Relaxed structures from a DFT study of an ordered alloy with La on 1 of 16 Mo sites in Mo (Im-3m); neutral Mo15La cell of symmetry Pm-3m, in tension along [100]

They can include metastable forms, forms that only their symmetry keeps from distorting, and reference structures, such as a clean host or a free molecule. Many lattices were held, and may come from another functional.

The crystal with its guest (Mo15La), relaxed in r2SCAN with the lattice free:
{"group": "Pm-3m", "cell": {"a": 6.371}, "sites": [["La", "1a", 0, 0, 0], ["Mo", "1b", 0.5, 0.5, 0.5], ["Mo", "3c", 0, 0.5, 0.5], ["Mo", "3d", 0, 0, 0.5], ["Mo", "8g", 0.2536, 0.2536, 0.2536]]}

The crystal with its guest (Mo15La), relaxed in r2SCAN with its tensile strain held at 1% and its other strains free:
{"group": "P4/mmm", "cell": {"a": 6.356, "c": 6.435}, "sites": [["La", "1a", 0, 0, 0], ["Mo", "1b", 0, 0, 0.5], ["Mo", "1c", 0.5, 0.5, 0], ["Mo", "1d", 0.5, 0.5, 0.5], ["Mo", "2e", 0, 0.5, 0.5], ["Mo", "2f", 0, 0.5, 0], ["Mo", "8r", 0.2537, 0.2537, 0.254]]}

The crystal with its guest (Mo15La), relaxed in r2SCAN with its tensile strain held at 2.5% and its other strains free:
{"group": "P4/mmm", "cell": {"a": 6.335, "c": 6.531}, "sites": [["La", "1a", 0, 0, 0], ["Mo", "1b", 0, 0, 0.5], ["Mo", "1c", 0.5, 0.5, 0], ["Mo", "1d", 0.5, 0.5, 0.5], ["Mo", "2e", 0, 0.5, 0.5], ["Mo", "2f", 0, 0.5, 0], ["Mo", "8r", 0.2538, 0.2538, 0.2545]]}

The crystal with its guest (Mo15La), relaxed in r2SCAN with its tensile strain held at 5% and its other strains free:
{"group": "P4/mmm", "cell": {"a": 6.3, "c": 6.69}, "sites": [["La", "1a", 0, 0, 0], ["Mo", "1b", 0, 0, 0.5], ["Mo", "1c", 0.5, 0.5, 0], ["Mo", "1d", 0.5, 0.5, 0.5], ["Mo", "2e", 0, 0.5, 0.5], ["Mo", "2f", 0, 0.5, 0], ["Mo", "8r", 0.254, 0.254, 0.2558]]}

The crystal with its guest (Mo15La), relaxed in r2SCAN with its tensile strain held at 7.5% and its other strains free:
{"group": "P4/mmm", "cell": {"a": 6.265, "c": 6.849}, "sites": [["La", "1a", 0, 0, 0], ["Mo", "1b", 0, 0, 0.5], ["Mo", "1c", 0.5, 0.5, 0], ["Mo", "1d", 0.5, 0.5, 0.5], ["Mo", "2e", 0, 0.5, 0.5], ["Mo", "2f", 0, 0.5, 0], ["Mo", "8r", 0.2542, 0.2542, 0.2579]]}

The crystal with its guest (Mo15La), relaxed in r2SCAN with its tensile strain held at 12.5% and its other strains free:
{"group": "P4/mmm", "cell": {"a": 6.173, "c": 7.168}, "sites": [["La", "1a", 0, 0, 0], ["Mo", "1b", 0, 0, 0.5], ["Mo", "1c", 0.5, 0.5, 0], ["Mo", "1d", 0.5, 0.5, 0.5], ["Mo", "2e", 0, 0.5, 0.5], ["Mo", "2f", 0, 0.5, 0], ["Mo", "8r", 0.255, 0.255, 0.2677]]}

The crystal with its guest (Mo15La), relaxed in r2SCAN with its tensile strain held at 8.75% and its other strains free:
{"group": "P4/mmm", "cell": {"a": 6.245, "c": 6.929}, "sites": [["La", "1a", 0, 0, 0], ["Mo", "1b", 0, 0, 0.5], ["Mo", "1c", 0.5, 0.5, 0], ["Mo", "1d", 0.5, 0.5, 0.5], ["Mo", "2e", 0, 0.5, 0.5], ["Mo", "2f", 0, 0.5, 0], ["Mo", "8r", 0.2544, 0.2544, 0.2596]]}

The crystal with its guest (Mo15La), relaxed in r2SCAN with its tensile strain held at 10% and its other strains free:
{"group": "P4/mmm", "cell": {"a": 6.225, "c": 7.008}, "sites": [["La", "1a", 0, 0, 0], ["Mo", "1b", 0, 0, 0.5], ["Mo", "1c", 0.5, 0.5, 0], ["Mo", "1d", 0.5, 0.5, 0.5], ["Mo", "2e", 0, 0.5, 0.5], ["Mo", "2f", 0, 0.5, 0], ["Mo", "8r", 0.2546, 0.2546, 0.2617]]}

The crystal with its guest (Mo15La), relaxed in r2SCAN with its tensile strain held at 10.55% and its other strains free:
{"group": "P4/mmm", "cell": {"a": 6.214, "c": 7.043}, "sites": [["La", "1a", 0, 0, 0], ["Mo", "1b", 0, 0, 0.5], ["Mo", "1c", 0.5, 0.5, 0], ["Mo", "1d", 0.5, 0.5, 0.5], ["Mo", "2e", 0, 0.5, 0.5], ["Mo", "2f", 0, 0.5, 0], ["Mo", "8r", 0.2547, 0.2547, 0.2629]]}

The crystal with its guest (Mo15La), relaxed in r2SCAN with its tensile strain held at 11.87% and its other strains free:
{"group": "P4/mmm", "cell": {"a": 6.187, "c": 7.128}, "sites": [["La", "1a", 0, 0, 0], ["Mo", "1b", 0, 0, 0.5], ["Mo", "1c", 0.5, 0.5, 0], ["Mo", "1d", 0.5, 0.5, 0.5], ["Mo", "2e", 0, 0.5, 0.5], ["Mo", "2f", 0, 0.5, 0], ["Mo", "8r", 0.2549, 0.2549, 0.2659]]}

The crystal with its guest (Mo15La), relaxed in r2SCAN with its tensile strain held at 11.25% and its other strains free:
{"group": "P4/mmm", "cell": {"a": 6.2, "c": 7.088}, "sites": [["La", "1a", 0, 0, 0], ["Mo", "1b", 0, 0, 0.5], ["Mo", "1c", 0.5, 0.5, 0], ["Mo", "1d", 0.5, 0.5, 0.5], ["Mo", "2e", 0, 0.5, 0.5], ["Mo", "2f", 0, 0.5, 0], ["Mo", "8r", 0.2548, 0.2548, 0.2647]]}

The crystal with its guest (Mo15La), relaxed in PBEsol with the lattice free:
{"group": "Pm-3m", "cell": {"a": 6.324}, "sites": [["La", "1a", 0, 0, 0], ["Mo", "1b", 0.5, 0.5, 0.5], ["Mo", "3c", 0, 0.5, 0.5], ["Mo", "3d", 0, 0, 0.5], ["Mo", "8g", 0.253, 0.253, 0.253]]}

The crystal with its guest (Mo15La), relaxed in PBEsol with its tensile strain held at 1% and its other strains free:
{"group": "P4/mmm", "cell": {"a": 6.309, "c": 6.387}, "sites": [["La", "1a", 0, 0, 0], ["Mo", "1b", 0, 0, 0.5], ["Mo", "1c", 0.5, 0.5, 0], ["Mo", "1d", 0.5, 0.5, 0.5], ["Mo", "2e", 0, 0.5, 0.5], ["Mo", "2f", 0, 0.5, 0], ["Mo", "8r", 0.2531, 0.2531, 0.2533]]}

The crystal with its guest (Mo15La), relaxed in PBEsol with its tensile strain held at 2.5% and its other strains free:
{"group": "P4/mmm", "cell": {"a": 6.286, "c": 6.482}, "sites": [["La", "1a", 0, 0, 0], ["Mo", "1b", 0, 0, 0.5], ["Mo", "1c", 0.5, 0.5, 0], ["Mo", "1d", 0.5, 0.5, 0.5], ["Mo", "2e", 0, 0.5, 0.5], ["Mo", "2f", 0, 0.5, 0], ["Mo", "8r", 0.2532, 0.2532, 0.2538]]}

The crystal with its guest (Mo15La), relaxed in PBEsol with its tensile strain held at 5% and its other strains free:
{"group": "P4/mmm", "cell": {"a": 6.251, "c": 6.64}, "sites": [["La", "1a", 0, 0, 0], ["Mo", "1b", 0, 0, 0.5], ["Mo", "1c", 0.5, 0.5, 0], ["Mo", "1d", 0.5, 0.5, 0.5], ["Mo", "2e", 0, 0.5, 0.5], ["Mo", "2f", 0, 0.5, 0], ["Mo", "8r", 0.2534, 0.2534, 0.255]]}

The crystal with its guest (Mo15La), relaxed in PBEsol with its tensile strain held at 7.5% and its other strains free:
{"group": "P4/mmm", "cell": {"a": 6.214, "c": 6.798}, "sites": [["La", "1a", 0, 0, 0], ["Mo", "1b", 0, 0, 0.5], ["Mo", "1c", 0.5, 0.5, 0], ["Mo", "1d", 0.5, 0.5, 0.5], ["Mo", "2e", 0, 0.5, 0.5], ["Mo", "2f", 0, 0.5, 0], ["Mo", "8r", 0.2537, 0.2537, 0.2569]]}

The crystal with its guest (Mo15La), relaxed in PBEsol with its tensile strain held at 12.5% and its other strains free:
{"group": "P4/mmm", "cell": {"a": 6.119, "c": 7.114}, "sites": [["La", "1a", 0, 0, 0], ["Mo", "1b", 0, 0, 0.5], ["Mo", "1c", 0.5, 0.5, 0], ["Mo", "1d", 0.5, 0.5, 0.5], ["Mo", "2e", 0, 0.5, 0.5], ["Mo", "2f", 0, 0.5, 0], ["Mo", "8r", 0.2547, 0.2547, 0.2675]]}

The crystal with its guest (Mo15La), relaxed in PBEsol with its tensile strain held at 8.75% and its other strains free:
{"group": "P4/mmm", "cell": {"a": 6.193, "c": 6.877}, "sites": [["La", "1a", 0, 0, 0], ["Mo", "1b", 0, 0, 0.5], ["Mo", "1c", 0.5, 0.5, 0], ["Mo", "1d", 0.5, 0.5, 0.5], ["Mo", "2e", 0, 0.5, 0.5], ["Mo", "2f", 0, 0.5, 0], ["Mo", "8r", 0.2539, 0.2539, 0.2589]]}

The crystal with its guest (Mo15La), relaxed in PBEsol with its tensile strain held at 11.25% and its other strains free:
{"group": "P4/mmm", "cell": {"a": 6.145, "c": 7.035}, "sites": [["La", "1a", 0, 0, 0], ["Mo", "1b", 0, 0, 0.5], ["Mo", "1c", 0.5, 0.5, 0], ["Mo", "1d", 0.5, 0.5, 0.5], ["Mo", "2e", 0, 0.5, 0.5], ["Mo", "2f", 0, 0.5, 0], ["Mo", "8r", 0.2544, 0.2544, 0.2644]]}

The crystal with its guest (Mo15La), relaxed in PBEsol with its tensile strain held at 10% and its other strains free:
{"group": "P4/mmm", "cell": {"a": 6.171, "c": 6.956}, "sites": [["La", "1a", 0, 0, 0], ["Mo", "1b", 0, 0, 0.5], ["Mo", "1c", 0.5, 0.5, 0], ["Mo", "1d", 0.5, 0.5, 0.5], ["Mo", "2e", 0, 0.5, 0.5], ["Mo", "2f", 0, 0.5, 0], ["Mo", "8r", 0.2541, 0.2541, 0.2613]]}

The crystal with its guest (Mo15La), relaxed in RPBE with the lattice free:
{"group": "Pm-3m", "cell": {"a": 6.426}, "sites": [["La", "1a", 0, 0, 0], ["Mo", "1b", 0.5, 0.5, 0.5], ["Mo", "3c", 0, 0.5, 0.5], ["Mo", "3d", 0, 0, 0.5], ["Mo", "8g", 0.2541, 0.2541, 0.2541]]}

The crystal with its guest (Mo15La), relaxed in RPBE with its tensile strain held at 1% and its other strains free:
{"group": "P4/mmm", "cell": {"a": 6.41, "c": 6.49}, "sites": [["La", "1a", 0, 0, 0], ["Mo", "1b", 0, 0, 0.5], ["Mo", "1c", 0.5, 0.5, 0], ["Mo", "1d", 0.5, 0.5, 0.5], ["Mo", "2e", 0, 0.5, 0.5], ["Mo", "2f", 0, 0.5, 0], ["Mo", "8r", 0.2541, 0.2541, 0.2544]]}

The crystal with its guest (Mo15La), relaxed in RPBE with its tensile strain held at 2.5% and its other strains free:
{"group": "P4/mmm", "cell": {"a": 6.388, "c": 6.587}, "sites": [["La", "1a", 0, 0, 0], ["Mo", "1b", 0, 0, 0.5], ["Mo", "1c", 0.5, 0.5, 0], ["Mo", "1d", 0.5, 0.5, 0.5], ["Mo", "2e", 0, 0.5, 0.5], ["Mo", "2f", 0, 0.5, 0], ["Mo", "8r", 0.2542, 0.2542, 0.255]]}

The crystal with its guest (Mo15La), relaxed in RPBE with its tensile strain held at 5% and its other strains free:
{"group": "P4/mmm", "cell": {"a": 6.352, "c": 6.747}, "sites": [["La", "1a", 0, 0, 0], ["Mo", "1b", 0, 0, 0.5], ["Mo", "1c", 0.5, 0.5, 0], ["Mo", "1d", 0.5, 0.5, 0.5], ["Mo", "2e", 0, 0.5, 0.5], ["Mo", "2f", 0, 0.5, 0], ["Mo", "8r", 0.2543, 0.2543, 0.2565]]}

The crystal with its guest (Mo15La), relaxed in RPBE with its tensile strain held at 7.5% and its other strains free:
{"group": "P4/mmm", "cell": {"a": 6.316, "c": 6.908}, "sites": [["La", "1a", 0, 0, 0], ["Mo", "1b", 0, 0, 0.5], ["Mo", "1c", 0.5, 0.5, 0], ["Mo", "1d", 0.5, 0.5, 0.5], ["Mo", "2e", 0, 0.5, 0.5], ["Mo", "2f", 0, 0.5, 0], ["Mo", "8r", 0.2545, 0.2545, 0.2589]]}

The crystal with its guest (Mo15La), relaxed in RPBE with its tensile strain held at 12.5% and its other strains free:
{"group": "P4/mmm", "cell": {"a": 6.219, "c": 7.229}, "sites": [["La", "1a", 0, 0, 0], ["Mo", "1b", 0, 0, 0.5], ["Mo", "1c", 0.5, 0.5, 0], ["Mo", "1d", 0.5, 0.5, 0.5], ["Mo", "2e", 0, 0.5, 0.5], ["Mo", "2f", 0, 0.5, 0], ["Mo", "8r", 0.2553, 0.2553, 0.2695]]}

The crystal with its guest (Mo15La), relaxed in RPBE with its tensile strain held at 8.75% and its other strains free:
{"group": "P4/mmm", "cell": {"a": 6.294, "c": 6.988}, "sites": [["La", "1a", 0, 0, 0], ["Mo", "1b", 0, 0, 0.5], ["Mo", "1c", 0.5, 0.5, 0], ["Mo", "1d", 0.5, 0.5, 0.5], ["Mo", "2e", 0, 0.5, 0.5], ["Mo", "2f", 0, 0.5, 0], ["Mo", "8r", 0.2547, 0.2547, 0.261]]}

The crystal with its guest (Mo15La), relaxed in RPBE with its tensile strain held at 11.25% and its other strains free:
{"group": "P4/mmm", "cell": {"a": 6.246, "c": 7.149}, "sites": [["La", "1a", 0, 0, 0], ["Mo", "1b", 0, 0, 0.5], ["Mo", "1c", 0.5, 0.5, 0], ["Mo", "1d", 0.5, 0.5, 0.5], ["Mo", "2e", 0, 0.5, 0.5], ["Mo", "2f", 0, 0.5, 0], ["Mo", "8r", 0.2551, 0.2551, 0.2667]]}

The crystal with its guest (Mo15La), relaxed in RPBE with its tensile strain held at 10% and its other strains free:
{"group": "P4/mmm", "cell": {"a": 6.271, "c": 7.068}, "sites": [["La", "1a", 0, 0, 0], ["Mo", "1b", 0, 0, 0.5], ["Mo", "1c", 0.5, 0.5, 0], ["Mo", "1d", 0.5, 0.5, 0.5], ["Mo", "2e", 0, 0.5, 0.5], ["Mo", "2f", 0, 0.5, 0], ["Mo", "8r", 0.2549, 0.2549, 0.2636]]}
